When the bond-breaking step N2O* → NO* + nitrogen adatom on molybdenum (110) with a preadsorbed CH2CHCHCH2 density of 1.8 nm⁻² (A = 1.12 nm²) is calculated with rev-vdW-DF2 (remark: this method missed its lab check on clean surfaces' barriers; the layer rearranges into a lower form than its reference; the layer has a lower arrangement that the search missed; the layer rearranges into a higher form than its reference, and a lower one may exist), the reverse activation barrier from the separately adsorbed products is 2.72 eV.
We ran RPBE//rev-vdW-DF2 on the formation of SiHI2* and H* from SiH2I2* on the Ni/Si-terminated NiSi(111) slab with Ni preadsorbed at an areal density of 7.8 nm⁻² (A = 1.16 nm²) (remark: an adsorbate has partly split; an adsorbed state may be short-lived; the path may rise further; only an estimate, as no saddle converged; further bonds break past the saddle; the top lies below the separated reactants or products) and found that its reverse activation barrier from the separately adsorbed products is -0.32 eV.